{"formula": "intermetallic Mn2Ru5RhGa4", "sg": "Cm, no. 8", "case": "+3% biaxial strain parallel to (010), zero out-of-plane strain", "xc": "DFT-PBEsol", "remark": "not the ground state", "magnetic moment [μB/atom]": 0.43}
{"formula": "Fe7Ge", "sg": "Fm-3m", "case": "on the lattice of Ni7Ge", "xc": "DFT-r2SCAN", "magnetic moment [μB/atom]": 2.22}
{"formula": "intermetallic VNi7", "sg": "Fm-3m, no. 225", "case": "+2% equibiaxial strain in (001)", "xc": "DFT-r2SCAN", "remark": "doubtful", "magnetic moment [μB/atom]": 0.30}
{"formula": "Co5Al3", "sg": "P3m1", "xc": "DFT (LDA)", "magnetic moment [μB/atom]": 0.66}
{"formula": "rubidium erbium vanadium oxide Rb3ErV2O8", "sg": "P-3m1, no. 164", "case": "+2.4% biaxial strain parallel to (11-20), zero out-of-plane strain", "xc": "DFT-r2SCAN", "remark": "not the ground state", "magnetic moment [μB/atom]": 0.21}
{"formula": "manganese iron germanide MnFeGe2", "sg": "P4/mmm, no. 123", "case": "-1.5% equibiaxial strain in (100)", "xc": "N12", "magnetic moment [μB/atom]": 0.14}
{"formula": "intermetallic HfTiRhCu3", "sg": "P4mm, no. 99", "case": "lattice fixed to that of HfTiRhAu3", "xc": "DFT-PBEsol", "magnetic moment [μB/atom]": 0.06}
{"formula": "barium vanadium chloride BaVCl6", "sg": "R-3, no. 148", "case": "parallel (FM) spin order", "xc": "DFT (LDA)", "magnetic moment [μB/atom]": 0.12}
{"formula": "CsMoSO6", "sg": "P312, no. 149", "xc": "LAK", "magnetic moment [μB/atom]": 0.11}
{"formula": "intermetallic Co5Pd3", "sg": "R3m, no. 160", "case": "at p = 2.5 GPa", "xc": "DFT-r2SCAN", "magnetic moment [μB/atom]": 1.33}
{"formula": "cesium manganese fluoride Cs2MnF5", "sg": "P4/mmm, no. 123", "case": "+1% equibiaxial strain in (001)", "xc": "DFT-r2SCAN", "remark": "not the ground state", "magnetic moment [μB/atom]": 0.50}
{"formula": "barium manganese niobium oxide Ba2MnNbO6", "sg": "Fm-3m, no. 225", "case": "AFM stacking of FM (111) layers", "xc": "DFT-PBEsol", "magnetic moment [μB/atom]": 0.00}
{"formula": "intermetallic Hf5Mn4Cu", "sg": "P4/mmm, no. 123", "xc": "HISS", "remark": "doubtful: it relaxed to a cell whose proportions differ from the given one's by over 8%", "magnetic moment [μB/atom]": 0.76}
{"formula": "barium rhenium fluoride BaReF6", "sg": "R-3m, no. 166", "xc": "DD-RSH-CAM", "magnetic moment [μB/atom]": 0.38}
{"formula": "copper chloride CuCl2", "case": "two-dimensional structure", "xc": "HSE03", "magnetic moment [μB/atom]": 0.33}
{"formula": "intermetallic Fe4CoPd2Ni", "sg": "I4/mmm, no. 139", "case": "+2.4% equibiaxial strain in (001)", "xc": "DFT (LDA)", "magnetic moment [μB/atom]": 1.69}
{"formula": "GdOH", "sg": "R-3m, no. 166", "case": "+1.5% equibiaxial strain in (0001)", "xc": "DFT-r2SCAN", "magnetic moment [μB/atom]": 2.33}
{"formula": "lanthanum iron aluminum oxide La3FeAl2O9", "sg": "Cmmm, no. 65", "case": "+1.6% [010] uniaxial strain, lateral dimensions fixed", "xc": "DFT-r2SCAN", "magnetic moment [μB/atom]": 0.33}
{"formula": "MnGaNO", "sg": "Pca21, no. 29", "case": "lattice fixed to that of ZnGaNO", "xc": "DFT-PBEsol", "magnetic moment [μB/atom]": 1.25}
{"formula": "gadolinium oxide GdO2", "sg": "C2/m, no. 12", "xc": "PBEsol+U", "magnetic moment [μB/atom]": 2.33}
{"formula": "intermetallic Co2Ag3Cu2", "sg": "C2/m, no. 12", "xc": "DFT (LDA)", "magnetic moment [μB/atom]": 0.45}
{"formula": "intermetallic Sc4RuCo", "sg": "P4/mmm, no. 123", "case": "+1.5% equibiaxial strain in (001)", "xc": "DFT-PBEsol", "magnetic moment [μB/atom]": 0.11}
{"formula": "TiIrCoPt", "sg": "F-43m", "xc": "DFT-PBEsol", "magnetic moment [μB/atom]": 0.35}
{"formula": "intermetallic Co4Pd3Ni", "sg": "Immm, no. 71", "xc": "DFT-PBEsol", "magnetic moment [μB/atom]": 1.11}